DFT results

rhombohedral Ga1 La1 O6 Sc2 (R3) / GGA-PBEsol / calculated electronic band gap: 4.4 eV